Simulation summary

CuAu-ordered GaInP₂, uniaxially strained by +0.5% along [001] | PBEsol | volume: 22.7 Å³/atom